First-principles data

Calculations on sphalerite-structure AlN:(Be,Sn) with 25 at.% Be and 25 at.% Sn relative to all cations (unstressed, disorder represented by a single Al24Be12Sn12N48 quasirandom cell) with r2SCAN+rVV10 yield a volume per cation site of 21.53 Å³.

With r2SCAN+rVV10, we obtain for wurtzite AlN with Mg on 25% of the cation sites and Zr on 25% of the cation sites, with the dopants filling whole columns along c (stress-free, Al24Mg12Zr12N48 cell, lowest unconstrained path found for polarization reversal in 48 formula units) a volume per cation site (at the transition state) of 24.08 Å³, a c/a ratio (at the transition state) of 1.482 and a computed band gap (at the transition state) of 2.67 eV.

Calculations on cation-codoped polar orthorhombic ZrO2 containing Sr (6.25% of cation sites) and W (6.25% of cation sites) (stress-free boundary conditions, one quasirandom Zr28Sr2W2O64 simulation cell, whole-cell polarization switching that swaps polar and spacer layers) with r2SCAN+rVV10 yield a volume per cation site (at the transition state) of 34.62 Å³ and a computed band gap (at the transition state) of 3.02 eV.

With r2SCAN+rVV10, we obtain for HfO2 (Pca2₁) doped with Sn at 6.25% of the cation sublattice ((001) film, -2% biaxial strain, Hf30Sn2O64 SQS cell, homogeneous polarization switching via the tetragonal phase) a volume per cation site (at the transition state) of 32.24 Å³ and a computed band gap (at the transition state) of 4.78 eV.

With r2SCAN+rVV10, we obtain for polar orthorhombic (Pca21) ZrO2 with uncompensated vacancies on 1.56% of the O sites (clamped to the polar phase's (111) plane at +2% biaxial strain, in its own lowest orientation, Zr32O63 cell) a volume per cation site of 34.62 Å³ and a mean in-plane stress (positive if tensile) of 6.2 GPa.

With r2SCAN+rVV10, we obtain for wurtzite AlN alloyed with Zn and Zr at 16.7% and 16.7% of the cation sites, respectively ((0001) layer, -1% biaxial strain, one quasi-random Al32Zn8Zr8N48 structure, lowest polarization-inversion path found with no constraint on the path, 48 formula units) a volume per cation site (at the transition state) of 22.89 Å³, a c/a ratio (at the transition state) of 1.631 and a computed band gap (at the transition state) of 2.18 eV.

Calculations on (Ga, Gd) co-doped layered hexagonal AlN with 8.33% Ga and 8.33% Gd on the cation sites, layers held flat (unstressed, disorder represented by a single Al40Ga4Gd4N48 quasirandom cell) with r2SCAN+rVV10 yield a volume per cation site of 20.97 Å³ and a c/a ratio of 1.279.

Calculations on cation-codoped polar orthorhombic Hf0.5Zr0.5O2 containing La (12.5% of cation sites) and Mo (6.25% of cation sites) (zero pressure, single Hf13Zr13La4Mo2O64 SQS realization, uniform (no nucleation or domain walls) switching through the tetragonal phase) with r2SCAN+rVV10 yield a volume per cation site (at the transition state) of 35.41 Å³ and a computed band gap (at the transition state) of 2.28 eV.

Calculations on wurtzite Al0.75Sc0.25N alloyed with Zn and Zr at 4.17% and 4.17% of the cation sites, respectively (zero stress, one Al32Sc12Zr2Zn2N48 SQS supercell, coherent switching path through the planar layered-hexagonal structure) with r2SCAN+rVV10 yield a volume per cation site (at the transition state) of 21.93 Å³, a c/a ratio (at the transition state) of 1.290 and a computed band gap (at the transition state) of 2.17 eV.

Calculations on HfO2 + 12.5 at.% Ce (cation basis), orthorhombic Pbca, antipolar (epitaxial constraint: polar phase (001), biaxial strain +2%, orientation of lowest energy for this phase, 1 SQS, Hf28Ce4O64) with r2SCAN+rVV10 yield a volume per cation site of 34.59 Å³ and a mean in-plane stress (positive if tensile) of 7.3 GPa.

Calculations on Sn-doped layered hexagonal ZnO with charge-compensating cation vacancies (Sn on 4.17%, vacancies on 4.17% of cation sites), layers held flat (unstressed, disorder represented by a single Zn44Sn2O48 quasirandom cell) with r2SCAN+rVV10 yield a volume per cation site of 22.63 Å³ and a c/a ratio of 1.309.

Calculations on polar o-HfO2 with 6.25% of the cations replaced by Nd and 1.56% of the O sites left vacant as compensation (epitaxial constraint: polar phase (111), biaxial strain -2%, orientation of lowest energy for this phase, 1 SQS, Hf30Nd2O63) with r2SCAN+rVV10 yield a volume per cation site of 33.10 Å³ and a mean in-plane stress (positive if tensile) of -7.4 GPa.

Calculations on (Zn, Hf) co-doped layered hexagonal AlN with 16.7% Zn and 16.7% Hf on the cation sites, layers held flat (on a wurtzite-phase (0001) template at +2% epitaxial strain, single quasirandom Al32Zn8Hf8N48 supercell) with r2SCAN+rVV10 yield a volume per cation site of 20.92 Å³, a c/a ratio of 1.372 and a mean in-plane stress (positive if tensile) of -14.0 GPa.

With r2SCAN+rVV10, we obtain for polar o-ZrO2 (Pca21) with 12.5% Al on the cation sublattice, 3.12% compensating vacancies on the O sublattice and sequential dopant filling of neighboring cation planes normal to the a axis (Pbcm-mediated uniform switching, O displaced through the metal planes, Zr28Al4O62 supercell, no external stress) (remark: the polar phase is strongly distorted) a volume per cation site (at the transition state) of 32.41 Å³ and a computed band gap (at the transition state) of 3.27 eV.

Calculations on polar orthorhombic (Pca21) Hf0.5Zr0.5O2 with Y on 3.12% of the cation sites and F on 1.56% of the anion sites (stress-free, one Zr16Hf15YO63F SQS, most favourable unconstrained ferroelectric reversal path identified in a cell of 32 f.u.) with r2SCAN+rVV10 yield a volume per cation site (at the transition state) of 33.45 Å³ and a computed band gap (at the transition state) of 4.62 eV.

Calculations on polar o-Hf0.25Zr0.75O2 with 6.25% of the cations replaced by La and 1.56% of the O sites left vacant as compensation (stress-free boundary conditions, one quasirandom Zr23Hf7La2O63 simulation cell, whole-cell polarization switching that swaps polar and spacer layers) with r2SCAN+rVV10 yield a volume per cation site (at the transition state) of 34.44 Å³ and a computed band gap (at the transition state) of 4.09 eV.

Calculations on polar orthorhombic (Pca21) Hf0.5Zr0.5O2 (film orientation (101), biaxial strain -2%, one Hf16Zr16O64 SQS, switching path: uniform, polar ↔ spacer layer swap) with r2SCAN+rVV10 yield a volume per cation site (at the transition state) of 34.19 Å³ and a computed band gap (at the transition state) of 4.80 eV.

Calculations on polar orthorhombic (Pca21) HfO2 with Y on 6.25% of the cation sites and Nb on 6.25% of the cation sites ((001) film at 0% biaxial strain, one quasi-random Hf28Y2Nb2O64 cell, lowest unconstrained path found for polarization reversal in 32 formula units) with r2SCAN+rVV10 yield a volume per cation site (at the transition state) of 33.32 Å³ and a computed band gap (at the transition state) of 3.55 eV.

Calculations on (Li, B) co-doped layered hexagonal ZnO with 8.33% Li and 8.33% B on the cation sites, layers held flat (unstressed, disorder represented by a single Zn40Li4B4O48 quasirandom cell) with r2SCAN+rVV10 yield a volume per cation site of 21.78 Å³ and a c/a ratio of 1.344.

Calculations on germanium and cerium co-doped ZrO2, antipolar orthorhombic phase (Pbca), at 3.12% and 3.12% of cation sites, respectively (unstressed, disorder represented by a single Zr30GeCeO64 quasirandom cell) with r2SCAN+rVV10 yield a volume per cation site of 33.69 Å³.

With r2SCAN+rVV10, we obtain for wurtzite GaN alloyed with Mg and Ti at 8.33% and 8.33% of the cation sites, respectively ((0001) layer, -2% biaxial strain, one quasi-random Ga40Mg4Ti4N48 structure, lowest polarization-inversion path found with no constraint on the path, 48 formula units) a volume per cation site (at the transition state) of 22.83 Å³, a c/a ratio (at the transition state) of 1.703 and a computed band gap (at the transition state) of 2.24 eV.

With r2SCAN+rVV10, we obtain for orthorhombic Pbca (antipolar) HfO2 doped with Ca at a 3.12% cation-site fraction and O-deficient through 1.56% compensating and 3.12% uncompensated O-site vacancies (unstressed, disorder represented by a single Hf31CaO61 quasirandom cell) a volume per cation site of 32.88 Å³.

With r2SCAN+rVV10, we obtain for wurtzite AlN alloyed with Be and Ti at 4.17% and 4.17% of the cation sites, respectively (unstressed, disorder represented by a single Al44Be2Ti2N48 quasirandom cell) a volume per cation site of 20.68 Å³, a c/a ratio of 1.596 and a mean internal parameter u of 0.3822.

With r2SCAN+rVV10, we obtain for wurtzite GaN alloyed with Li and P at 4.17% and 4.17% of the cation sites, respectively (stress-free, one Ga44Li2P2N48 SQS, most favourable unconstrained ferroelectric reversal path identified in a cell of 48 f.u.) a volume per cation site (at the transition state) of 22.89 Å³, a c/a ratio (at the transition state) of 1.642 and a computed band gap (at the transition state) of 1.82 eV.